Computed values

According to r2SCAN+rVV10, CaNb2F12 in C2 has a F_vib including zero-point energy at 50 K of 54 meV/atom, a F_vib including zero-point energy at 100 K of 51 meV/atom, a F_vib including zero-point energy at 200 K of 36 meV/atom, a F_vib including zero-point energy at 298 K of 12 meV/atom, a F_vib including zero-point energy at 600 K of -98 meV/atom and a F_vib including zero-point energy at 1000 K of -300 meV/atom.

According to r2SCAN with spin–orbit coupling, electrons in Rb3TlO3 in P21/c has a Seebeck coefficient at 900 K and a carrier concentration of 1e+18 cm⁻³ of -544 μV K⁻¹, a Seebeck coefficient at 900 K and a carrier concentration of 1e+19 cm⁻³ of -347 μV K⁻¹ and a Seebeck coefficient at 900 K and a carrier concentration of 1e+20 cm⁻³ of -163 μV K⁻¹.

According to DFT-r2SCAN, the Ti 2p core level of Co2TiSi in Fm-3m (reference: titanium, in space group 194) has a Fermi-referenced EB of 454.02 eV, a core-level binding energy shift of 0.22 eV, an initial-state contribution to the core-level shift of 0.02 eV and a BE shift due to core-hole screening of 0.20 eV.

At the r2SCAN with spin–orbit coupling level, electrons in Zn2SiTe4 in I-42m shows a Seebeck coefficient at 300 K and a carrier concentration of 1e+18 cm⁻³ of -426 μV K⁻¹, a Seebeck coefficient at 300 K and a carrier concentration of 1e+19 cm⁻³ of -234 μV K⁻¹, a Seebeck coefficient at 300 K and a carrier concentration of 1e+20 cm⁻³ of -83 μV K⁻¹ and a Seebeck coefficient at 300 K and a carrier concentration of 1e+21 cm⁻³ of -40 μV K⁻¹.